Ca2TaMoO6 in C2/m / DFT-HSE06 / high-frequency relative permittivity: 4.82 / refractive index (RI): 2.19 / optical birefringence: 0.041 / reflectance in the transparent region below the gap: 0.140 / optical polarizability: 16.6 Å³ per formula unit